Calculated properties

LAK on r2SCAN geometries run on a-InGaZnO4 obtained at a quenching rate of 3 K ps⁻¹, O atom (bonded to 1 In and 2 Ga; 1.77 Å from the defect) at interstitial H (charge +1; as a hydroxyl; nearest metals Zn at 2.3 Å, Ga at 2.4 Å, In at 2.5 Å, In at 2.8 Å and Zn at 3.0 Å) (remark: such values missed their lab check; a learned potential made the glass; includes a lasting rearrangement of the glass) finished: ¹⁷O quadrupolar coupling constant C_Q = 4.55 MHz
LAK on r2SCAN geometries run on amorphous In-Ga-Zn oxide (In:Ga:Zn = 2:1:1), O atom (bonded to 2 In, 1 Ga and 1 Zn; 2.47 Å from the defect) at interstitial H (charge -1; as a hydroxyl; nearest metals Ga at 2.4 Å, In at 2.5 Å, In at 2.6 Å, Zn at 2.7 Å and In at 3.0 Å) (remark: such values missed their lab check; a learned potential made the glass; it may ionize in a larger cell; metals trap two of the electrons, and in HSE06 such forms are almost never as stable as charge +1) finished: ¹⁷O quadrupolar coupling constant C_Q = 1.96 MHz
DFT (r2SCAN) run on non-crystalline In–Ga–Zn oxide with [In]:[Ga]:[Zn] = 1:1:2, O atom (bonded to 1 Ga and 3 Zn at 1.87 to 2.38 Å), defect-free, quenched sample 5 (remark: such values missed their lab check; a learned potential made the glass) finished: ¹⁷O quadrupolar coupling constant C_Q = 3.61 MHz, asymmetry parameter of the nuclear quadrupole interaction = 0.19
HSE06 on r2SCAN geometries run on non-crystalline In–Ga–Zn oxide with [In]:[Ga]:[Zn] = 1:3:2, O atom (bonded to 2 Ga and 1 Zn; 2.84 Å from the defect) at an O vacancy holding one H (charge +1; as H on metal; the missing O was bonded to 3 Ga; nearest metals Ga at 1.7 Å, Ga at 2.0 Å, Ga at 2.2 Å, Ga at 3.5 Å and Ga at 3.5 Å) (remark: such values missed their lab check; a learned potential made the glass) finished: ¹⁷O quadrupolar coupling constant C_Q = 5.22 MHz
LAK on r2SCAN geometries run on amorphous In-Ga-Zn oxide (In:Ga:Zn = 5:1:6), O atom (bonded to 3 In and 1 Zn; 3.53 Å from the defect) at interstitial H (charge -1; as a hydroxyl; nearest metals In at 2.2 Å, Zn at 2.4 Å, Zn at 2.5 Å, In at 2.5 Å and In at 2.9 Å) (remark: such values missed their lab check; a learned potential made the glass; metals trap two of the electrons, and in HSE06 such forms are almost never as stable as charge +1; includes a lasting rearrangement of the glass) finished: ¹⁷O quadrupolar coupling constant C_Q = 3.06 MHz
DFT (r2SCAN) run on non-crystalline In–Ga–Zn oxide with [In]:[Ga]:[Zn] = 3:1:1, O atom (bonded to 3 In and 1 Ga; 3.31 Å from the defect) at interstitial H (charge +1; as a hydroxyl; nearest metals Ga at 2.6 Å, In at 2.6 Å, In at 2.6 Å, In at 3.0 Å and Zn at 3.2 Å) (remark: such values missed their lab check; a learned potential made the glass) finished: ¹⁷O quadrupolar coupling constant C_Q = 2.30 MHz, asymmetry parameter of the nuclear quadrupole interaction = 0.55
HSE06 on r2SCAN geometries run on non-crystalline In–Ga–Zn oxide with [In]:[Ga]:[Zn] = 4:2:3, O atom (bonded to 2 In and 1 Ga; 2.32 Å from the defect) at interstitial H (charge -1; as H on metal; nearest metals In at 1.8 Å, In at 2.0 Å, Ga at 2.1 Å, In at 2.6 Å and In at 3.5 Å) (remark: such values missed their lab check; a learned potential made the glass; usually not the lowest form at this charge) finished: ¹⁷O quadrupolar coupling constant C_Q = 4.35 MHz
HSE06 on r2SCAN geometries run on non-crystalline In–Ga–Zn oxide with [In]:[Ga]:[Zn] = 3:2:1, O atom (bonded to 1 In, 2 Ga and 1 Zn; 3.14 Å from the defect) at an O vacancy holding two H (charge +2; as one H on metal and a hydroxyl; the missing O was bonded to 2 In and 1 Zn; nearest metals In at 1.9 Å, Zn at 2.3 Å, In at 2.6 Å, Ga at 2.9 Å and Ga at 3.3 Å) (remark: such values missed their lab check; a learned potential made the glass) finished: ¹⁷O quadrupolar coupling constant C_Q = -2.81 MHz
DFT (r2SCAN) run on amorphous Ga-Zn oxide (Ga:Zn = 1:1), O atom (of a hydroxyl; neighbours Ga at 1.86 Å (which has 4 O), Zn at 2.14 Å (5 O); H at 0.979 Å; 0.98 Å from the defect) at interstitial H (charge -1; as a hydroxyl; nearest metals Ga at 2.3 Å, Zn at 2.5 Å, Zn at 2.8 Å, Zn at 2.9 Å and Zn at 3.0 Å) (remark: such values missed their lab check; a learned potential made the glass; metals trap two of the electrons, and in HSE06 such forms are almost never as stable as charge +1; includes a lasting rearrangement of the glass) finished: ¹⁷O quadrupolar coupling constant C_Q = 6.80 MHz, asymmetry parameter of the nuclear quadrupole interaction = 0.67
HSE06 on r2SCAN geometries run on amorphous In-Ga oxide (In:Ga = 3:1), O atom (bonded to 4 In; 2.29 Å from the defect) at an O vacancy (charge +2; the missing O was bonded to 4 In and 1 Ga; nearest metals Ga at 2.2 Å, In at 2.2 Å, In at 2.4 Å, In at 2.5 Å and In at 2.6 Å) (remark: such values missed their lab check; a learned potential made the glass; includes a lasting rearrangement of the glass) finished: ¹⁷O quadrupolar coupling constant C_Q = 0.68 MHz
DFT (r2SCAN) run on In-Ga-O in the amorphous phase (In:Ga at. ratio 1:5), O atom (neighbours Ga at 1.90 Å (which has 5 O), In at 2.12 Å (5 O), In at 2.13 Å (6 O); 2.76 Å from the defect) at an O vacancy holding one H (charge +1; as H on metal; the missing O was bonded to 1 In and 2 Ga; nearest metals Ga at 1.8 Å, In at 2.2 Å, Ga at 2.3 Å, Ga at 3.4 Å and Ga at 3.7 Å) (remark: such values missed their lab check; a learned potential made the glass) finished: ¹⁷O quadrupolar coupling constant C_Q = 3.35 MHz, asymmetry parameter of the nuclear quadrupole interaction = 0.76
HSE06 on r2SCAN geometries run on non-crystalline In–Ga–Zn oxide with [In]:[Ga]:[Zn] = 3:1:2, O atom (bonded to 1 In and 2 Ga; 3.28 Å from the defect) at interstitial H (charge +1; as a hydroxyl; nearest metals In at 2.6 Å, In at 2.7 Å, In at 2.7 Å, Zn at 2.9 Å and Ga at 3.0 Å) (remark: such values missed their lab check; a learned potential made the glass; the structure isn't a minimum in HSE06) finished: ¹⁷O quadrupolar coupling constant C_Q = 5.63 MHz
LAK on r2SCAN geometries run on non-crystalline In–Ga–Zn oxide with [In]:[Ga]:[Zn] = 2:1:2, O atom (of a hydroxyl; neighbours Ga at 2.02 Å (which has 5 O), Ga at 2.02 Å (5 O), Zn at 2.29 Å (5 O); H at 0.971 Å; 0.97 Å from the defect) at interstitial H (charge -1; as a hydroxyl; nearest metals Ga at 2.5 Å, Ga at 2.6 Å, Zn at 2.7 Å, Zn at 2.7 Å and Zn at 3.0 Å) (remark: such values missed their lab check; a learned potential made the glass; it may ionize in a larger cell; metals trap two of the electrons, and in HSE06 such forms are almost never as stable as charge +1; includes a lasting rearrangement of the glass) finished: ¹⁷O quadrupolar coupling constant C_Q = -6.73 MHz, asymmetry parameter of the nuclear quadrupole interaction = 0.71
DFT (r2SCAN) run on non-crystalline In–Ga–Zn oxide with [In]:[Ga]:[Zn] = 2:2:1, O atom (bonded to 2 In, 1 Ga and 1 Zn; 3.12 Å from the defect) at interstitial H (charge -1; as a hydroxyl; nearest metals Ga at 2.3 Å, In at 2.6 Å, In at 2.7 Å, Ga at 2.7 Å and In at 2.9 Å) (remark: such values missed their lab check; a learned potential made the glass; the structure isn't a minimum in HSE06; metals trap two of the electrons, and in HSE06 such forms are almost never as stable as charge +1) finished: ¹⁷O quadrupolar coupling constant C_Q = -1.38 MHz, asymmetry parameter of the nuclear quadrupole interaction = 0.46
HSE06 on r2SCAN geometries run on non-crystalline In–Ga–Zn oxide with [In]:[Ga]:[Zn] = 1:1:4, O atom (bonded to 3 In and 1 Zn; to 3 In and 2 Zn without the defect; 3.08 Å from the defect) at an O vacancy holding two H (charge 0; as two H on metals; the missing O was bonded to 1 In and 3 Zn; nearest metals Zn at 1.9 Å, Zn at 2.1 Å, Zn at 2.3 Å, In at 2.6 Å and Zn at 3.1 Å) (remark: such values missed their lab check; a learned potential made the glass) finished: ¹⁷O quadrupolar coupling constant C_Q = -0.77 MHz
LAK on r2SCAN geometries run on Ga-Zn-O in the amorphous phase (Ga:Zn at. ratio 1:5), O atom (bonded to 4 Zn at 1.95 to 2.04 Å), defect-free, quenched sample 1 (remark: such values missed their lab check; a learned potential made the glass) finished: ¹⁷O quadrupolar coupling constant C_Q = 1.80 MHz
HSE06 on r2SCAN geometries run on non-crystalline In–Ga–Zn oxide with [In]:[Ga]:[Zn] = 1:3:6, O atom (bonded to 1 In, 1 Ga and 2 Zn; 3.50 Å from the defect) at an O vacancy (charge +2; the missing O was bonded to 2 In, 1 Ga and 1 Zn; nearest metals In at 2.0 Å, Zn at 2.2 Å, Ga at 2.3 Å, In at 2.7 Å and Zn at 3.3 Å) (remark: such values missed their lab check; a learned potential made the glass; includes a lasting rearrangement of the glass) finished: ¹⁷O quadrupolar coupling constant C_Q = -3.07 MHz
LAK on r2SCAN geometries run on non-crystalline In–Ga–Zn oxide with [In]:[Ga]:[Zn] = 1:2:1, O atom (bonded to 2 In and 1 Ga; 2.92 Å from the defect) at an O vacancy holding one H (charge +1; as H on metal; the missing O was bonded to 3 In and 1 Ga; nearest metals In at 1.9 Å, In at 2.5 Å, In at 2.6 Å, Ga at 2.7 Å and Zn at 3.0 Å) (remark: such values missed their lab check; a learned potential made the glass; includes a lasting rearrangement of the glass) finished: ¹⁷O quadrupolar coupling constant C_Q = 3.95 MHz
LAK on r2SCAN geometries run on amorphous In-Zn oxide (In:Zn = 1:1), O atom (bonded to 3 In and 1 Zn at 1.96 to 2.59 Å), defect-free, quenched sample 2 (remark: such values missed their lab check; a learned potential made the glass; the sign means little, as η is near 1) finished: ¹⁷O quadrupolar coupling constant C_Q = 2.37 MHz
LAK on r2SCAN geometries run on non-crystalline In–Ga–Zn oxide with [In]:[Ga]:[Zn] = 4:1:1, O atom (bonded to 3 In and 1 Ga; 2.57 Å from the defect) at interstitial H (charge +1; as a hydroxyl; nearest metals Zn at 2.3 Å, In at 2.6 Å, Ga at 2.7 Å, In at 2.7 Å and In at 2.9 Å) (remark: such values missed their lab check; a learned potential made the glass; includes a lasting rearrangement of the glass) finished: ¹⁷O quadrupolar coupling constant C_Q = -2.19 MHz
DFT (r2SCAN) run on Ga-Zn-O in the amorphous phase (Ga:Zn at. ratio 2:1), O atom (bonded to 2 Ga and 2 Zn; 2.98 Å from the defect) at interstitial H (charge -1; as H on metal; nearest metals Ga at 1.6 Å, Ga at 2.1 Å, Ga at 2.9 Å, Zn at 3.1 Å and Zn at 3.2 Å) (remark: such values missed their lab check; a learned potential made the glass; usually not the lowest form at this charge; includes a lasting rearrangement of the glass; the sign means little, as η is near 1) finished: ¹⁷O quadrupolar coupling constant C_Q = 4.26 MHz, asymmetry parameter of the nuclear quadrupole interaction = 0.92
HSE06 on r2SCAN geometries run on In-Zn-O in the amorphous phase (In:Zn at. ratio 1:5), O atom (bonded to 4 Zn; 2.92 Å from the defect) at an O vacancy holding one H (charge -1; as H on metal; the missing O was bonded to 4 Zn; nearest metals Zn at 1.8 Å, Zn at 1.9 Å, Zn at 2.2 Å, Zn at 2.8 Å and Zn at 3.4 Å) (remark: such values missed their lab check; a learned potential made the glass; it may ionize in a larger cell; metals trap two of the electrons, and in HSE06 such forms are almost never as stable as charge +1) finished: ¹⁷O quadrupolar coupling constant C_Q = -2.54 MHz
r2SCAN with semicore states run on In-Ga-O in the amorphous phase (In:Ga at. ratio 1:2), O atom (bonded to 1 In and 2 Ga at 1.81 to 2.18 Å), defect-free, quenched sample 2 (remark: such values missed their lab check; a learned potential made the glass) finished: ¹⁷O quadrupolar coupling constant C_Q = 5.87 MHz
LAK on r2SCAN geometries run on non-crystalline In–Ga–Zn oxide with [In]:[Ga]:[Zn] = 2:3:1, O atom (bonded to 2 Ga and 1 Zn; to 1 In, 1 Ga and 1 Zn without the defect; 3.40 Å from the defect) at an O vacancy holding one H (charge -1; as H on metal; the missing O was bonded to 1 In, 2 Ga and 1 Zn; nearest metals Zn at 1.5 Å, Ga at 1.8 Å, Ga at 2.1 Å, Zn at 2.6 Å and In at 3.6 Å) (remark: such values missed their lab check; a learned potential made the glass; metals trap two of the electrons, and in HSE06 such forms are almost never as stable as charge +1) finished: ¹⁷O quadrupolar coupling constant C_Q = 4.71 MHz